## Cd₅ZnHg₆Se₄Te₈ (Fmm2, #42), +2.4% shear deformation between [100] and [010]
r2SCAN results
elastic strain energy: 0.549 meV atom⁻¹
shear stress: 0.221 GPa

## α2-AlTi₃, +0.5% isotropic strain within the (11-20) plane
r2SCAN results
elastic strain energy: 0.558 meV atom⁻¹
mean in-plane stress (negative in compression): 1.107 GPa

## Ga₂NSb (P3m1, #156), +1.5% shear deformation between [1-100] and [0001]
LDA results
remark: doubtful
elastic strain energy: 0.260 meV atom⁻¹

## vacancy-ordered double perovskite Cs2TeBr6 (Fm-3m), +1.5% uniaxial strain along [001], other dimensions held
r2SCAN results
elastic strain energy: 0.342 meV atom⁻¹
stress along the uniaxial loading direction (positive for tension): 0.256 GPa

## Hf₃C₂Sb (P6₃/mmc, #194), +1.5% isotropic strain within the (0001) plane
r2SCAN results
remark: doubtful
elastic strain energy: 7.359 meV atom⁻¹

## Hf4TiNbN6 (P3m1), +1.8% shear strain between [0001] and [1-100]
PET-OMat-S (machine-learned potential) results
elastic strain energy: 1.992 meV atom⁻¹
shear stress: 3.165 GPa

## Nb-V-W compound NbV₂W₉ (Immm, #71), +3.6% shear deformation between [010] and [001]
PET-OMat-S (machine-learned potential) results
elastic strain energy: 6.062 meV atom⁻¹
shear stress: 3.469 GPa

## Sb₂Se₂Te (R3m, #160), +2.4% shear deformation between [11-20] and [0001]
rev-vdW-DF2 results
elastic strain energy: 1.345 meV atom⁻¹
shear stress: 0.619 GPa

## Fe-Ga compound FeGa₃ (P4₂/mnm, #136), +6.75% shear deformation between [100] and [001]
r2SCAN results
elastic strain energy: 19.77 meV atom⁻¹
shear stress: 6.010 GPa

## V-Pd-Cu compound V₂PdCu (P4/mmm, #123), +1.5% shear deformation between [001] and [110]
PET-OMat-S (machine-learned potential) results
elastic strain energy: 0.982 meV atom⁻¹
shear stress: 1.581 GPa

## Nb2Os3Sn2 (R3m), -3% uniaxial strain along [0001], other dimensions held
PET-OMat-S+D3(BJ) (machine-learned potential) results
elastic strain energy: 17.41 meV atom⁻¹
stress along the uniaxial loading direction (positive for tension): -11.12 GPa

## La-Zn-Ga compound LaZnGa₃ (I-4m2, #119), +3.6% shear deformation between [100] and [001]
PET-MAD-S 1.6 (machine-learned potential) results
elastic strain energy: 3.485 meV atom⁻¹
shear stress: 1.534 GPa

## MnCo2Zn3 (Cmmm), +0.5% biaxial strain in the (001) plane
MACE-MPA-0 (machine-learned potential) results
elastic strain energy: 0.207 meV atom⁻¹
mean in-plane stress (negative in compression): 0.537 GPa

## C₂₄H₂₀Si (P-42₁c, #114), -1% isotropic strain within the (110) plane
HSE06+D3 results
elastic strain energy: 0.168 meV atom⁻¹
mean in-plane stress (negative in compression): -0.175 GPa

## Ga₂STe₂ (Imm2, #44), -1.5% isotropic strain within the (100) plane
PET-OMAD-S+D3(BJ) (machine-learned potential) results
elastic strain energy: 3.503 meV atom⁻¹
mean in-plane stress (negative in compression): -1.472 GPa

## Ni3PdPt4Pb4 (I4mm), -3% biaxial strain in the (100) plane
PET-OMat-S (machine-learned potential) results
elastic strain energy: 10.04 meV atom⁻¹
mean in-plane stress (negative in compression): -3.402 GPa

## V-Ni compound VNi (P4/mmm, #123), ε_[001] = +1%, uniaxial
MEAM (force field) results
elastic strain energy: 1.253 meV atom⁻¹
stress along the uniaxial loading direction (positive for tension): 3.224 GPa

## Li₁₂As₂BiP (Imm2, #44), ε_[010] = -3.6%, uniaxial
PBEsol results
elastic strain energy: 6.669 meV atom⁻¹
stress along the uniaxial loading direction (positive for tension): -3.670 GPa

## K2LiScBr6 (I4/m), +0.75% biaxial strain in the (001) plane
r2SCAN results
elastic strain energy: 0.304 meV atom⁻¹
mean in-plane stress (negative in compression): 0.231 GPa

## Mg₂SiGeO₆ (P1, #1), ε_[001] = +0.75%, uniaxial
r2SCAN results
elastic strain energy: 0.260 meV atom⁻¹
stress along the uniaxial loading direction (positive for tension): 0.680 GPa

## 3R graphite (C), ε_[11-20] = -1.5%, uniaxial
rev-vdW-DF2 results
elastic strain energy: 6.524 meV atom⁻¹
stress along the uniaxial loading direction (positive for tension): -15.93 GPa

## Sc-Rh-Co-Hg compound Sc₄RhCo₂Hg (R-3m, #166), +2.4% biaxial (0001) strain at constant perpendicular cell length
MACE-MPA-0 (machine-learned potential) results
elastic strain energy: 12.83 meV atom⁻¹
mean in-plane stress (negative in compression): 4.682 GPa

## thallium tin selenide Tl₄SnSe₈ (R3m, #160), ε_[0001] = -1.5%, uniaxial
PBEsol results
elastic strain energy: 0.872 meV atom⁻¹
stress along the uniaxial loading direction (positive for tension): -0.620 GPa

## Gd-Ag-Zn compound Gd₂AgZn (P4/mmm, #123), +1% isotropic strain within the (001) plane
SevenNet-0 (machine-learned potential) results
elastic strain energy: 0.870 meV atom⁻¹
mean in-plane stress (negative in compression): 0.579 GPa